## Al2Ge2O7 [C2/m]
AM05 results
calculated band gap: 3.8 eV

## CNTiV [R3m]
r²SCAN+rVV10 results
density of states within about 0.2 eV of the Fermi level: 0.410 states/eV per atom
mean Fermi velocity: 4.393 10⁵ m/s

## CdIn2Te2Se2 [C2]
r2SCAN results
remark: doubtful
mean electronic relative permittivity: 7.453
long-wavelength refractive index (mean over directions): 2.730

## Mg2Zn3O5 [R3m]
HSE06 results
calculated band gap: 3.0 eV
expt.: Zn0.6Mg0.4O (alloy, wurtzite, P63mc): optical gap 4.35 eV (film, 298 K, direct-gap plot, excitonic edge, barrier layer, optical transmittance)